DFT results

WTe2, sheet, -1.5% biaxial strain in its plane by PBE+SOC (remark: doubtful) → conduction-band effective mass 0.40 m₀